Simulation summary

PbSnSSe (R3m), +2.4% biaxial strain in the (0001) plane by DFT (PBEsol) -> theoretical E_gap 0.00 eV
lithium magnesium gallium oxide LiMgGaO3 (#44) by HSE06 hybrid DFT -> theoretical E_gap 5.28 eV
SnPt2Se6 (P-3m1), +0.5% biaxial strain in the (0001) plane by r2SCAN+D3(BJ) -> theoretical E_gap 0.00 eV
Pb4GeTe5 (#139), lattice fixed to that of Pb4SnTe5 by HSE06 hybrid DFT -> theoretical E_gap 1.22 eV
BaAu2SnSe4 (I222) by r2SCAN0 -> theoretical E_gap 2.30 eV
Al3BP3As (#25), ε_biax = +0.5% in the (001) plane by WC -> theoretical E_gap 0.69 eV
rock salt scandium nitride by HSE06 hybrid DFT -> theoretical E_gap 0.92 eV; vs expt.: band gap = 0.9 eV
SrGa2Se2Te2 (#66) by HSE06 hybrid DFT -> theoretical E_gap 1.85 eV
HfZr2Ru3 (P4/mmm), -4.5% uniaxial strain along [001] by DFT (PBEsol) -> theoretical E_gap 0.00 eV
cubic perovskite strontium metasilicate, -2.4% axial strain in the [110] direction by AM05 -> theoretical E_gap 2.96 eV
InGa2AlN2As2 (#8) by HSE06 hybrid DFT -> theoretical E_gap 0.00 eV
Mo2WAl (Fm-3m), on the lattice of Ti2WAl by MS2 -> theoretical E_gap 0.00 eV
barium strontium calcium selenide BaSr2CaSe4 (#10), -3% [100] uniaxial strain, lateral dimensions fixed by DD-RSH-CAM -> theoretical E_gap 3.45 eV
BeHgZn2S4 (I-42m) by EV93 -> theoretical E_gap 2.27 eV
calcium lanthanum platinum oxide CaLa2PtO (#123) by vdW-DF3-opt2 -> theoretical E_gap 0.00 eV
SiGe (Imm2) by HSE06 hybrid DFT -> theoretical E_gap 0.55 eV; vs expt.: Si0.5Ge0.5 (alloy, amorphous): optical gap = 1.43 eV (film, hydrogenated a-Si,Ge:H, about 50 at.% Ge, magnetron sputtered, Tauc plot)
cesium lithium phosphide CsLi2P (#166) by HSE06 hybrid DFT -> theoretical E_gap 1.38 eV
Ba4PBiO (#107) by DFT (PBEsol) -> theoretical E_gap 0.47 eV
InAlPSb (#160), ε_biax = -3.6% in the (0001) plane by HSE06 hybrid DFT -> theoretical E_gap 0.00 eV
2H-tungsten diselenide (#194), +1% [11-20] uniaxial strain, lateral dimensions fixed by HSE06+D3(BJ) -> theoretical E_gap 1.48 eV; vs expt.: unstrained WSe2 (2H, P63/mmc): band gap = 1.2 eV (bulk, indirect)
Cd4PbSTe4 (#160) by HSE06 hybrid DFT -> theoretical E_gap 1.19 eV
cadmium mercury manganese oxide CdHg2Mn2O5 (#160), lattice fixed to that of CdHg2Zn2O5 by HSE06 hybrid DFT -> theoretical E_gap 0.00 eV
Zn2SeTe (Pmn21) by HSE06 hybrid DFT -> theoretical E_gap 1.96 eV; vs expt.: ZnSe0.5Te0.5 (alloy, F-43m): band gap = 2.3 eV
Ta-Zr compound TaZr2 (#139) by DFT (PBEsol) -> theoretical E_gap 0.00 eV